Computed values

With HSE06, we obtain for the (010) surface plane of Ga₃Al₂P₄Sb (Cm) (film 3.9 angstroms in thickness) an electron affinity of 3.48 eV. With HSE06, we obtain for the (112̄0) surface plane of NaLiCuF₆ (P312) (film 7.5 angstroms in thickness) an electron affinity of 8.40 eV. With r2SCAN+rVV10, we obtain for the (101̄0) surface plane of barium cuprate (BaCuO₂) (P3₁21) (film 6.5 angstroms in thickness) an electron affinity of 2.21 eV. With r2SCAN, we obtain for the (010) surface plane of Zr₂N₂O (C2/m) (film 6.4 angstroms in thickness) an electron affinity of 2.92 eV. Calculations on the (100) surface of RbLi2F3 (Immm) (9.6 Å film) with HISS yield an electron affinity of 0.69 eV. With HSE06, we obtain for the (110) surface of LaCN2F (P21/m) (9.4 Å film) an electron affinity of 1.72 eV. Calculations on a sheet of VSnS4 (C2/m) (1 layer) with HSE06+D3(BJ) (remark: doubtful) yield an electron affinity of 6.20 eV. Calculations on a free-standing 2D crystal of Sn₄PtS₃Se₇ (Cm) (2-layer) with HSE06 (remark: doubtful) yield an electron affinity of 5.06 eV. Calculations on a free-standing 2D crystal of MgSn₃O₄ with r2SCAN yield an electron affinity of 2.63 eV. Calculations on the (112̄0) surface plane of calcium nitride (Ca₃N₂) (P3̄m1) (film 9.6 angstroms in thickness) with TASK yield an electron affinity of 0.48 eV. Calculations on the (110) surface plane of Cd₂OSe (I4̄2d) (film 3.9 angstroms in thickness) with PBEsol yield an electron affinity of 4.09 eV. With r2SCAN, we obtain for the (010) surface plane of Y₃Sc₂InN₆ (Cmmm) (film 7.1 angstroms in thickness) an electron affinity of 1.86 eV.